PBE+D3(BJ) run on LuVS6 (space group Pm), sheet, 1 layer finished: cleaving energy = 0.47 J/m^2
PBE+D3(BJ) run on Hf2ZrS6 (space group C2/m), sheet, 2 layers finished: cleaving energy = 0.41 J/m^2
PBE+D3(BJ) run on 2H-tantalum disulfide (space group No. 194), nanosheet, 4 ML finished: cleaving energy = 0.55 J/m^2
PET-OMat-S+D3(BJ) (machine-learned potential) run on ordered In0.75Ga0.25Se (space group No. 11), nanosheet, 2 ML finished: cleaving energy = 0.30 J/m^2
MACE-MPA-0+D3(BJ) (machine-learned potential) run on ordered W0.5Mo0.5Se2 (space group No. 51), nanosheet, 1 monolayer finished: cleaving energy = 0.49 J/m^2
DFT (LDA) run on 1T'-molybdenum ditelluride, nanosheet, 1 monolayer finished: cleaving energy = 0.24 J/m^2
rev-vdW-DF2 run on tungstenite (tungsten disulfide) (space group No. 194), nanosheet, 3 ML finished: cleaving energy = 0.38 J/m^2
PET-OMAD-S+D3(BJ) (machine-learned potential) run on HfS3 (hafnium trisulfide) (space group No. 11), nanosheet, 1 monolayer finished: cleaving energy = 0.62 J/m^2
PET-OMAD-S+D3(BJ) (machine-learned potential) run on Bi2S3 (bismuth sulfide) (space group No. 166), nanosheet, 2 ML finished: cleaving energy = 0.57 J/m^2
r2SCAN+D3(BJ) run on β-gallium(II) sulfide (space group No. 194), nanosheet, 2 ML finished: cleaving energy = 0.27 J/m^2
PET-MAD-S 1.6+D3(BJ) (machine-learned potential) run on MoSTe (space group No. 8), nanosheet, 1 monolayer finished: cleaving energy = 0.41 J/m^2
MACE-MPA-0+D3(BJ) (machine-learned potential) run on ordered Sn0.75Ge0.25Se2 (space group No. 10), nanosheet, 2 ML finished: cleaving energy = 0.39 J/m^2
MACE-MPA-0+D3(BJ) (machine-learned potential) run on W2MoS6 (space group Cm), sheet, 1 layer finished: cleaving energy = 0.54 J/m^2
rev-vdW-DF2 run on Hf2TiS6 (space group C2/m), sheet, 2 layers finished: cleaving energy = 0.35 J/m^2
r2SCAN+D3(BJ) run on rhombohedral Bi2Se3 (space group R-3m), sheet, 2 layers finished: cleaving energy = 0.32 J/m^2
PET-OMat-S+D3(BJ) (machine-learned potential) run on BiSbTe3 (space group P2/m), sheet, 1 layer finished: cleaving energy = 0.39 J/m^2
PET-MAD-S 1.6+D3(BJ) (machine-learned potential) run on t-barium tetrafluorostannate, nanosheet, 1 monolayer finished: cleaving energy = 0.31 J/m^2
PET-MAD-S 1.6+D3(BJ) (machine-learned potential) run on Sb2Te3 (antimony telluride) (space group No. 166), nanosheet, 2 ML finished: cleaving energy = 0.37 J/m^2
PBE+D3(BJ) run on Sn4SeS7 (space group P3m1), sheet, 1 layer finished: cleaving energy = 0.33 J/m^2
PBE+D3(BJ) run on BiSbS3 (space group No. 12), nanosheet, 1 monolayer finished: cleaving energy = 0.35 J/m^2
PBE+D3(BJ) run on TaSe2 (tantalum diselenide) (space group No. 194), nanosheet, 2 ML finished: cleaving energy = 0.57 J/m^2
PET-OMat-S+D3(BJ) (machine-learned potential) run on ordered In0.5Al0.25Ga0.25Se0.5Te0.5 (space group No. 6), nanosheet, 2 ML finished: cleaving energy = 0.32 J/m^2
PBE+D4 run on Sb2Se3 (space group Pnma), sheet, 1 layer finished: cleaving energy = 0.53 J/m^2
r2SCAN+D3(BJ) run on 1T-vanadium disulfide (space group No. 164), nanosheet, 4 ML finished: cleaving energy = 0.53 J/m^2